crystal & symmetry & theory & remark & result \\
\hline
ZrCaS$_{2}$ & #166 & DFT (r2SCAN) & - & hyperbolic bandwidth 0.83 eV; metric chroma (C*) 20; L* 77; CIE a* -2; CIE b* 20; smallest eigenvalue of the plasma frequency tensor 2.78 eV \\
MoNbLiO$_{6}$ & #146 & DFT (r2SCAN) & - & net magnetic moment μ 0.00 μ_B/atom \\
Os$_{2}$O$_{5}$Cl$_{2}$ & #139 & DFT (r2SCAN) & - & net magnetic moment μ 0.04 μ_B/atom \\
Tc$_{3}$ReLu$_{2}$ & #194 & DFT (r2SCAN) & - & ρ 12.99 g/cm3; E$_{compound}$ − E$_{competing}$ phases 9 meV per atom; crystal binding energy relative to isolated atoms 6.12 eV per atom; DOS at E$_{F}$ 0.97 per eV per atom \\
NbTe$_{3}$ & #11 & r2SCAN+rVV10 & - & net magnetic moment μ 0.00 μ_B/atom \\
BiCa$_{2}$NaH$_{2}$ & #63 & G0W0 with spin-orbit coupling & - & calculated E$_{gap}$ 2.07 eV \\
Ba2InO3Cl & P4/nmm & the Bethe-Salpeter equation (on r2SCAN's bands) & - & first bright exciton's total oscillator strength 1.17 per nm³; singlet–triplet exchange splitting of the lowest exciton 57.9 meV; first bright exciton's oscillator strength in its most strongly absorbed polarisation 1.8 per nm³; S$_{1}$ exciton binding energy (BSE) 0.392 eV; splitting between the lowest singlet and the lowest bright exciton 17 meV; energy difference ΔE between the first non-dark singlet state and the lowest singlet state 17 meV \\
PbSe2 & I4/mcm & r2SCAN+rVV10 & - & E$_{f}$ -0.42 eV per atom \\
La2Be2O5 & C2/c & PBEsol, harmonic & - & PBEsol frequency of the lowest zone-center optical mode (imaginary given as negative) 50 1/cm; GGA-PBEsol frequency of the top Gamma-point phonon excluding the LO shift 818 1/cm; lowest phonon frequency at cell-doubling q-points (PBEsol, negative if imaginary) 29 1/cm; most negative imaginary-mode wavenumber calculated with the PBEsol functional (0 if none) 0 1/cm; maximum phonon frequency (PBEsol) 899 1/cm; average phonon frequency (PBEsol) 402 1/cm \\
Al$_{9}$BAsN$_{9}$ & #156 & r2SCAN+rVV10 & - & E$_{compound}$ − E$_{competing}$ phases 72 meV per atom \\
thallium(I) orthoborate & #176 & optB86b-vdW & - & E$_{f}$ -1.40 eV per atom \\
MgSb$_{2}$I$_{2}$ & #166 & hybrid DFT (HSE06) & - & calculated lowest direct bandgap 2.03 eV \\
AlGaYb & #164 & DFT (PBEsol) & - & 300 K nanowire resistivity for a square cross section 8 nm on a side 32.6 μΩ·cm \\
CaAg$_{2}$GeS$_{4}$ & #23 & DFT (r2SCAN) & - & hole effective mass in the heaviest direction 1.313 m₀; energy separation between the highest and second-highest valence bands at the VBM k-point 1.99 eV \\
Cr$_{2}$NiSe$_{2}$S$_{2}$ & #12 & r2SCAN+rVV10 & - & hole effective mass in the heaviest direction 2.54 m₀; energy separation between the highest and second-highest valence bands at the VBM k-point 0.52 eV; smallest vertical gap to the next band up among states near the conduction band edge 0.18 eV; smallest energy separation to the next band among states near the valence band maximum 0.37 eV \\
SrGe$_{2}$O & #186 & hybrid DFT (HSE06) & - & calculated lowest direct bandgap 1.29 eV \\
scandium oxychloride & #59 & vdW-DF3-opt2 & - & ρ 2.91 g/cm3; E$_{compound}$ − E$_{competing}$ phases 19 meV per atom \\
BeOsCaH$_{6}$ & #160 & DFT (PBE) & - & E$_{f}$ -0.25 eV per atom \\
ZrBe & Pm-3m & DFT (r2SCAN) & - & ρ 5.26 g/cm3; crystal binding energy relative to isolated atoms 4.87 eV per atom; DOS at E$_{F}$ 0.152 per eV per atom \\
ThCr2Si2-type Ni$_{2}$KSe$_{2}$ & - & DFT (r2SCAN) & - & smallest eigenvalue of the plasma frequency tensor 1.81 eV; solar-weighted absorptance of a planar surface 68 %; daylight transmittance at a film thickness of 200 nm 0.0 % \\
AlZrSc & #194 & DFT (r2SCAN) & - & largest atomic magnetic moment 0.54 μ_B; magnetization 0.30 T; abs((N_↑ − N_↓)/(N_↑ + N_↓)) at E$_{F}$ 13 %; FM stabilisation energy against the most favourable competing order 18.6 meV per magnetic atom \\
silver tantalate & #2 & DFT (r2SCAN) & - & net magnetic moment μ 0.00 μ_B/atom \\
PtTm$_{2}$O$_{2}$Se$_{2}$Cl$_{2}$ & #164 & hybrid DFT (HSE06) & 4f levels left out & calculated E$_{gap}$ 2.01 eV \\
LaO$_{4}$I & #9 & r2SCAN+D4 & - & E$_{compound}$ − E$_{competing}$ phases 50 meV per atom \\